Task: estimate the r2SCAN with semicore states result for a Zn atom (bonded to 4 O at 1.88 to 2.04 Å) in a-InGaZnO$_{4}$ (cooling rate 270 K/ps) (quenched, defect-free, sample ID 8) (remark: such values missed their lab check; a learned potential made the glass).
Answer: quadrupole coupling C_Q of ⁶⁷Zn -16.3 MHz